{"compound": "Ti3VC3", "space_group": "Cmcm", "system": "(001) surface, 8.6 Å film", "method": "DFT (PBEsol)", "near-Fermi-level density of states (DOS, window half-width ≈ 0.2 eV) [states/eV per atom]": 0.467}